zinc-blende GaAs (F-43m), C on As's site next to Sn on Ga's site, charge 0 by r²SCAN (remark: such values missed their lab check; one k-point can split like atoms by about 0.3 eV) -> initial-state As 3d binding-energy shift from the perfect crystal (mean over 3 atoms 3.3 Å from the defect's centre) 0.22 eV, initial-state As 3d binding-energy shift from the perfect crystal (mean over 5 atoms 4.0 Å from the defect's centre) -0.05 eV, initial-state As 3d binding-energy shift from the perfect crystal (mean over 3 atoms 4.8 Å from the defect's centre) -0.08 eV